Simulation summary

When triclinic CuClI in P1̄ is calculated with PBEsol+D3(BJ), the calculated band gap is 0.00 eV.
When the (101) surface of Ti5AlSb2 in I4/mcm (9.2 Å film) is calculated with HISS, the calculated band gap is 0.00 eV.
When the (100) monoclinic LaSc₂Rh₉ surface in C2/m (12.6 Å thin film) is calculated with WC, the calculated band gap is 0.00 eV.
We ran HSE06 on the (010) monoclinic ScGaN₂ surface in Cm (5.1 Å thin film) and found that its calculated band gap is 2.55 eV.
We ran r2SCAN on the (110) tetragonal In₂SnS surface in I4̄2d (6.6 Å thin film) and found that its calculated band gap is 0.42 eV.
When hexagonal Sr₃Ca₃As₄P₂ in P6̄2m is calculated with HSE06, the calculated band gap is 0.74 eV.
When the (101) tetragonal TiNb₂Ga₄ surface in I4/mmm (12.6 Å thin film) is calculated with HSE06, the calculated band gap is 0.00 eV.
When the (10-10) surface of HfZr2Ru3 in P-3m1 (3.9 Å film) is calculated with HSE06, the calculated band gap is 0.00 eV.
When monoclinic Zr₄O₄TeS₃ in Cm is calculated with rev-vdW-DF2 (remark: doubtful: the gap is so narrow that the bands may be crossed or inverted), the calculated band gap is 0.01 eV.
When the (0001) C40 TiSi₂ surface in P6₂22 (6.5 Å thin film) is calculated with WC, the calculated band gap is 0.00 eV. Experimentally, bulk TiSi2 (ε) has a band gap of 0 eV (metallic, no gap).
We ran SOGGA11 on triclinic AgAlClBr₃ in P1 and found that its calculated band gap is 4.09 eV.
We ran HSE03 on Co2Hf3Si4 in C2/m and found that its calculated band gap is 0.00 eV.
We ran PBEsol+DMFT on cubic CrRh₃ in Pm3̄m and found that its calculated band gap is 0.00 eV.
When tetragonal Li₂YLuS₄ in I4̄m2 is calculated with HSE06, the calculated band gap is 2.96 eV.
When the (100) surface of SrMg6La5 in Immm (8.3 Å film) is calculated with r2SCAN+SOC, the calculated band gap is 0.00 eV.
We ran PBEsol on the (112̄0) rhombohedral In₃GaTe₄ surface in R3̄m (4.3 Å thin film) and found that its calculated band gap is 0.37 eV.
We ran r2SCAN on the (110) surface of Sc2CrF8 in C2/m (5.1 Å film) and found that its calculated band gap is 1.93 eV.
We ran PBEsol on the (100) tetragonal CaIr₂SiGe surface in P4/nmm (6.2 Å thin film) and found that its calculated band gap is 0.00 eV.
We ran HSE06 on a (001) film of AuBiO2 (about 12 Å thick (on the ordered crystal's own axes), with Sb for the outermost Bi) and found that its calculated band gap is 2.31 eV.
When the (112̄0) trigonal NiPtBi₂ surface in P3̄m1 (10.7 Å thin film) is calculated with HSE06, the calculated band gap is 0.00 eV.
When the (001) orthorhombic V₃CrMn surface in Cmcm (4.0 Å thin film) is calculated with LDA, the calculated band gap is 0.00 eV.
We ran SCAN0 on triclinic Pb₅TeSe₄ in P1̄ and found that its calculated band gap is 1.61 eV.
We ran r2SCAN on the (001) surface of ScZr4N4 in I4/m (6.8 Å film) and found that its calculated band gap is 0.00 eV.
We ran HISS on the (100) tetragonal Nb₅W₂ surface in I4/mmm (6.4 Å thin film) and found that its calculated band gap is 0.00 eV.
We ran HSE06 on the (11-20) surface of Ga3AlP2Sb2 in P3m1 (4.1 Å film) and found that its calculated band gap is 2.20 eV.
When the (010) monoclinic ZrTi₃Nb₃ surface in P2₁/m (11.8 Å thin film) is calculated with HSE06, the calculated band gap is 0.00 eV.
We ran HSE06 on the (110) surface of TaWN2 in Cmc21 (4.1 Å film) and found that its calculated band gap is 0.00 eV.
When the (0001) trigonal Ti₆Bi₂N surface in P3̄m1 (9.6 Å thin film) is calculated with vdW-DF2, the calculated band gap is 0.00 eV.
We ran r2SCAN on cubic BaPbZr₂O₆ in Fm3̄m and found that its calculated band gap is 3.44 eV.
When the (010) surface of ZnGePAs in Cc (7.8 Å film) is calculated with HSE06, the calculated band gap is 1.26 eV.
We ran HSE06 on the (101̄0) trigonal Fe₂Rh₃Cu surface in P3̄m1 (3.6 Å thin film) and found that its calculated band gap is 0.00 eV.
We ran HSE12s on the (112̄0) rhombohedral Sc₄Au₂CuGa surface in R3̄m (4.7 Å thin film) and found that its calculated band gap is 0.00 eV.